Computed values

Mn2FeCr3O8 (space group R-3m) (temperature: 300) was studied in Boltzmann equation in r²SCAN+U (remark: without scattering by spins), where its mean lattice thermal conductivity at 300 K by the Boltzmann equation in r2SCAN+U equals 26.16 W/(m K), its lattice thermal conductivity in its worst direction at 300 K by the Boltzmann equation in r2SCAN+U equals 26.15 W/(m K) and its ratio of the best direction's lattice thermal conductivity to the worst's at 300 K by the Boltzmann equation in r2SCAN+U equals 1.00.